clean Ru(0001), reaction [CHO2]* + HfCl4 → Cl* + [CHO2]HfCl3* at a full inhibitor layer of HCOOH (bound by HCOOH → CHO2* + ½ H2; 7.6 per nm²), 1.57 nm² supercell, gas pressure 10 Pa by transition-state theory on rev-vdW-DF2//r2SCAN+rVV10 (remark: not checked against measurements; from a constrained structure, not a true saddle; the product can fall back, so it assumes a further step that takes 1 s; the top may be a constrained point on the way into the layer; with estimated vibrations) => lg(r_net / s⁻¹) per site, competing pathways excluded, T = 150 °C -2.5, lg(r_net / s⁻¹) per site, competing pathways excluded, T = 250 °C -4.6, lg(r_net / s⁻¹) per site, competing pathways excluded, T = 350 °C -5.9
surface product of Ru(tmm)(CO)3 + O-H* → O-Ru(CO)3(tmm·H)* on a-SiO2 with 4.1 OH sites per square nanometer, reaction Ru(CO)3(tmm·H)* + H2 → RuH(CO)3* + tmm·H2, 1.45 nm² supercell, gas pressure 10 Pa by transition-state theory on HSE06-D3(BJ)//r2SCAN+rVV10 (remark: not checked against measurements; one patch of a glass that a learned potential made; the slab has a lower form) => lg(r_net / s⁻¹) per site, competing pathways excluded, T = 150 °C -8.6, lg(r_net / s⁻¹) per site, competing pathways excluded, T = 250 °C -6.3, lg(r_net / s⁻¹) per site, competing pathways excluded, T = 350 °C -4.7, lg(r_net / s⁻¹) per site, competing pathways excluded, T = 450 °C -3.5
amorphous Si3N4 film surface with NH2 and NH site densities of 4.3 and 4.3 nm⁻², respectively, reaction N-H* + Ru(EtCp)2 → N-Ru(EtCp)* + EtCpH (Ru(EtCp)2 = bis(ethylcyclopentadienyl)ruthenium) at a full inhibitor layer of hexafluoroacetylacetone (enol) (bound by Hhfac + NH2* → C5HO2F6* + NH3; 1.7 per nm²), less one molecule per cell,, 1.16 nm² supercell, gas pressure 10 Pa by transition-state theory on optB88-vdW//r2SCAN+rVV10 (remark: not checked against measurements; its edge-sharing tetrahedra may be unusually reactive; one patch of a glass that a learned potential made; the slab has a lower form; with estimated vibrations) => lg(r_net / s⁻¹) per site, competing pathways excluded, T = 150 °C -16.9, lg(r_net / s⁻¹) per site, competing pathways excluded, T = 250 °C -11.3, lg(r_net / s⁻¹) per site, competing pathways excluded, T = 350 °C -9.4
amorphous HfO2 with 6.7 OH per 100 Å² of surface, reaction [I]* + Hf(NMe2)4 → NMe2* + [I]Hf(NMe2)3 (Hf(NMe2)4 = tetrakis(dimethylamido)hafnium) at a full inhibitor layer of iodoethane (bound by EtI → C2H5* + I*; 1.7 per nm²), 1.19 nm² supercell, gas pressure 10 Pa by transition-state theory on rev-vdW-DF2//r2SCAN+rVV10 (remark: not checked against measurements; crowded by its periodic images; from a constrained structure, not a true saddle; one patch of a glass that a learned potential made; other bonds change too; the adsorbed product is only the whole precursor, with a bridging ligand; the constraint may raise the top; with estimated vibrations) => lg(r_net / s⁻¹) per site, competing pathways excluded, T = 150 °C -8.2, lg(r_net / s⁻¹) per site, competing pathways excluded, T = 250 °C -8.1, lg(r_net / s⁻¹) per site, competing pathways excluded, T = 350 °C -8.0
clean Cu(111), reaction HfCp(OMe)3 → C8H13HfO3* + H* (by C-H scission; HfCp(OMe)3 = (cyclopentadienyl)trimethoxohafnium), 0.88 nm² supercell, gas pressure 10 Pa by transition-state theory on rev-vdW-DF2//r2SCAN+rVV10 (remark: this method missed its lab check on sticking probabilities; assumes that the H is carried off; crowded by its periodic images; with estimated vibrations) => lg(r_net / s⁻¹) per site, competing pathways excluded, T = 150 °C -8.8, lg(r_net / s⁻¹) per site, competing pathways excluded, T = 250 °C -7.9, lg(r_net / s⁻¹) per site, competing pathways excluded, T = 350 °C -7.3, lg(r_net / s⁻¹) per site, competing pathways excluded, T = 450 °C -6.8
amorphous Al2O3 with 7.2 OH per 100 Å² of surface, reaction O-H* + Si(nPr)Cl3 → O-Si(nPr)Cl2* + HCl (Si(nPr)Cl3 = trichloro(propyl)silane), 1.11 nm² supercell, gas pressure 10 Pa by transition-state theory on HSE06-D3(BJ)//r2SCAN+rVV10 (remark: r2SCAN+rVV10 missed its lab check on sticking probabilities; includes a surface proton's move; one patch of a glass that a learned potential made; other bonds change too; the slab has a lower form) => lg(r_net / s⁻¹) per site, competing pathways excluded, T = 150 °C 4.3, lg(r_net / s⁻¹) per site, competing pathways excluded, T = 250 °C 4.2, lg(r_net / s⁻¹) per site, competing pathways excluded, T = 350 °C 4.1, lg(r_net / s⁻¹) per site, competing pathways excluded, T = 450 °C 3.6
(110) face of tungsten with a half monolayer of atomic oxygen adsorbed in threefold hollow positions (2×1 periodicity), reaction MoF6 → MoF5* + F*, 1.13 nm² supercell, gas pressure 10 Pa by transition-state theory on rev-vdW-DF2//r2SCAN+rVV10 (remark: this method missed its lab check on sticking probabilities; includes a rearrangement of the surface; other bonds change too; the product can fall back, so it assumes a further step that takes 1 s) => lg(r_net / s⁻¹) per site, competing pathways excluded, T = 150 °C 0.3, lg(r_net / s⁻¹) per site, competing pathways excluded, T = 250 °C -1.6, lg(r_net / s⁻¹) per site, competing pathways excluded, T = 350 °C -3.4, lg(r_net / s⁻¹) per site, competing pathways excluded, T = 450 °C -4.7
clean Mo(110), reaction MoO2Br2 → MoO2Br* + Br* at a full inhibitor layer of (dimethylamino)trimethylsilane (bound by SiMe3(NMe2) → SiC5H14N* + ½ H2; 2.0 per nm²), 1.54 nm² supercell, gas pressure 10 Pa by transition-state theory on r2SCAN+rVV10 (remark: not checked against measurements; other bonds change too; the inhibitors move aside, over an unknown barrier; the product can fall back, so it assumes a further step that takes 1 s; with estimated vibrations) => lg(r_net / s⁻¹) per site, competing pathways excluded, T = 250 °C 1.2, lg(r_net / s⁻¹) per site, competing pathways excluded, T = 400 °C 0.9, lg(r_net / s⁻¹) per site, competing pathways excluded, T = 550 °C 0.8